{"compound": "bare Ru(0001)", "system": "Cl atom (bonded to P) of intact adsorbed PCl3, coverage 0.99 per nm²", "method": "r²SCAN+rVV10", "remark": "at best metastable, as a reacted form is lower", "bond length Cl-P [Å]": 2.05, "height above the adsorbate-free surface's top heavy atom [Å]": 3.9}